DFT results

| Formula | Space group | Case | Method | Formation energy per atom [eV/atom] |
|---|---|---|---|---|
| ZnSc₁₅N₁₆ | Im3̄m, No. 229 | - | r2SCAN | -2.00 |
| Fe₂Pd₆Cu | Fmmm, No. 69 | - | r2SCAN | -0.16 |
| LaZn₂Al₂ | I4/mmm, No. 139 | without spin polarization | r2SCAN | -0.45 |
| K₂Au | I4/mcm, No. 140 | - | r2SCAN | -0.20 |